Task: estimate the DFT (r2SCAN) result for an O atom (bonded to 1 In and 2 Ga; 2.73 Å from the defect) at interstitial H (charge -1; as a hydroxyl; nearest metals In at 2.6 Å, Zn at 2.6 Å, Ga at 3.0 Å, Ga at 3.0 Å and Ga at 3.1 Å) in low-density amorphous InGaZnO4 (5.24 g/cm³) (remark: such values missed their lab check; a learned potential made the glass; metals trap two of the electrons, and in HSE06 such forms are almost never as stable as charge +1).
Answer: ¹⁷O NMR quadrupolar coupling parameter C_Q 4.62 MHz and electric-field-gradient (EFG) asymmetry η 0.79

Task: estimate the DFT (r2SCAN) result for an O atom (neighbours Ga at 1.86 Å (which has 4 O), Zn at 1.97 Å (4 O), In at 2.14 Å (5 O); 2.59 Å from the defect) at an O vacancy holding two H (charge 0; as two H on metals; the missing O was bonded to 1 In, 1 Ga and 2 Zn; nearest metals Zn at 1.7 Å, Ga at 1.9 Å, Zn at 2.3 Å, In at 2.4 Å and Zn at 3.5 Å) in non-crystalline In–Ga–Zn oxide with [In]:[Ga]:[Zn] = 1:3:2 (remark: such values missed their lab check; a learned potential made the glass).
Answer: ¹⁷O NMR quadrupolar coupling parameter C_Q 5.46 MHz and electric-field-gradient (EFG) asymmetry η 0.73